r2SCAN meta-GGA gives W occupying an Al site at the coincidence-site-lattice Σ7 (321)[$\bar{1}$11] symmetric tilt boundary in CsCl-type RuAl (substituting on the most compressed Al site, one solute atom per 1.00 nm²) (remark: not checked against measurements) an E$_{seg}$ vs. substitutional solute in bulk RuAl (E$_{seg}$ < 0: segregation favored) of 0.43 eV.
r2SCAN meta-GGA gives titanium substituted for aluminum at the coincidence interface of RuAl(110) and oxygen-terminated alpha-quartz SiO$_{2}$(0001) (substituting on the most open Al site, one solute atom per 1.26 nm², matched at 10:6 surface cells, rotated by 0°, SiO2 strained by 1.1% and -1%) (remark: not checked against measurements; an idealized interface, with no sites tried inside the SiO2; the partner has distorted; may not be fully relaxed; the host has moments that may be an artifact; the interface was relaxed in a higher electronic state) an E$_{seg}$ vs. substitutional solute in bulk RuAl (E$_{seg}$ < 0: segregation favored) of 0.36 eV.
r2SCAN meta-GGA predicts that Cu substituting for Ru at the coincidence interface of RuAl(110) with Ta-terminated WC-type TaN(0001) (substituting on the most compressed Ru site, one solute atom per 1.51 nm², matched at 6:10 surface cells, rotated by 24.7°, TaN strained by 1.6% and -0.5%) (remark: not checked against measurements; an idealized interface, with no sites tried inside the TaN) has an E$_{seg}$ vs. substitutional solute in bulk RuAl (E$_{seg}$ < 0: segregation favored) of 0.44 eV.